Cs4TeO5 (I4) by HSE06 => formation enthalpy -1.36 eV atom⁻¹
HgOs3O9 (P-3m1) by r2SCAN => net magnetization 0.00 μ_B/atom
SrMg3Ga (P4/nmm) by PBEsol => density ρ 3.04 g/cm3, density of states at the Fermi level 0.35 per eV per atom
Hg3TiMoO2F8 (P21) by r2SCAN with independent particles and HSE06's gap, where absorption reaches 1 per μm (remark: by direct transitions alone, 0.05 eV above the indirect gap) => photon energy at α = 1 × 10⁴ cm⁻¹ 3.31 eV
Bi2HgO4 (C2/m) by r2SCAN+rVV10 => density ρ 9.56 g/cm3, decomposition energy ΔEd (compound minus competing phases) 24 meV/atom, cohesive energy per atom 3.53 eV atom⁻¹
Y6PtBr10 (P-1) by r2SCAN+rVV10 => formation enthalpy -1.90 eV atom⁻¹
YP5 (P21/m) by r2SCAN => density ρ 3.30 g/cm3, cohesive energy per atom 4.16 eV atom⁻¹
MgGa2Te2Se2 (P1) by r2SCAN => calculated E_gap 2.06 eV
CaThBe2Si2 (P-3m1) by phonons alone in r2SCAN, at 300 K => electron MFP at 300 K from r²SCAN 13.6 nm
Na3SrPd (Cmcm) by time-dependent LDA => energy of the dominant peak in the electron energy-loss spectrum from time-dependent DFT 6 eV
PbPtO3 (R-3) by r2SCAN => net magnetization 0.00 μ_B/atom
Lu2Pd2Pb (P4/mbm) by r2SCAN+rVV10 => plasma frequency maximized over polarization directions 5.95 eV, ħω_p,max − ħω_p,min 2.00 eV